DFT results

amorphous HfO2 film surface with an areal OH density of 6.7/nm², trichloro(cyclopentadienyl)hafnium adsorbed on a full inhibitor layer of acetic acid (bound by AcOH + OH* → C2H3O2* + H2O; 6.7 per nm²), 10 Pa gas pressure, 1.19 nm² cell / transition-state theory on rev-vdW-DF2//r²SCAN+rVV10 (remark: not checked against measurements; one patch of a glass that a learned potential made; with estimated vibrations) / log10(θ) at adsorption-desorption equilibrium for the intact molecule, 250 °C, reactions ignored: -7.1